hydrogenated amorphous silicon carbonitride (SiCN:H) with 39% H (modelled as Si36N22C28H54), reaction Si-H + HCl → Si-Cl + H2 of one molecule with one Si-H bond, at one 1.5 Å bond picked for a low product, with the attacked Si bonded to 1 H, 1 N and 2 C, and the leaving H to 1 Si by r2SCAN+rVV10 (remark: not checked against measurements; the glass is a bond-switching model) => initial-state energy (molecule next to the bond) referenced to the free gas and the bare glass -0.38 eV
porous organosilica glass (SiCOH) with Me/Si = 2/3 (simulation cell: Si27C18O45H54), reaction Si-CH3 + H2 → Si-H + CH4 of one molecule with one Si-CH3 bond, at one 1.84 Å bond picked as typical, with the attacked Si bonded to 3 O and 1 C, and the leaving C to 3 H and 1 Si at angles of 111°, 111° and 111° to the bond by r2SCAN+rVV10 (remark: not checked against measurements; the glass is a bond-switching model) => initial-state energy (molecule next to the bond) referenced to the free gas and the bare glass -0.08 eV